With rev-vdW-DF2, we obtain for Zr(CH3NCH2)(N(CH3)2) adsorbed on Si-terminated ZrSi2(021) (axes c < a < b) a longest Zr-N bond length within the adsorbate of 2.24 Å and a longest C-N bond length within the adsorbate of 1.47 Å.